rev-vdW-DF2 predicts that N₂ adsorbed on Si-precovered Mo(110) with 16.9 Si atoms per nm² (lateral cell area: 1.12 nm²) has a N-N bond length of the adsorbed species of 1.10 Å.